Simulation summary

formula  symmetry  system  method  remark  result  measured
hcp Zn  P63/mmc  -  CHGNet 0.3.0 (machine-learned potential)  -  bulk modulus 62 GPa  bulk modulus 72 GPa (293 K)
HfZrNO  R3m  -  DFT (PBE)  -  density of states within about 0.2 eV of the Fermi level 0.352 states/eV per atom; mean Fermi velocity 6.593 10⁵ m/s  -
PtNi3  Pmmm  +2.4% uniaxial strain along [010]  DFT (PBEsol)  -  volume 11.8 Å³/atom  -
SnSSe  C2/m  uniaxial [010] strain of +1%  DFT (PBE)  doubtful: it includes the strain energy of another functional's geometry  energy relative to the unstrained cell -0.533 meV/atom  -
SnGeTe2  P21/m  -  rev-vdW-DF2  -  density 6.156 g/cm³; mean distance to the nearest neighbour 2.974 Å; lattice constant a 4.468 Å; lattice constant b 4.348 Å; lattice constant c 12.40 Å; β of the conventional cell 90.12 °  -
AlB5N4P2  Cm  -  DFT (LDA)  -  calculated band gap 0.50 eV  -
Cd3Hg3Zn2Se8  Cmm2  -  DFT (PBEsol)  without LO-TO splitting  highest zone-center phonon frequency 211 cm-1  -
Sr2TiHfO6  P4/mmm  -  DFT (PBE)  -  formation energy -3.25 eV/atom  -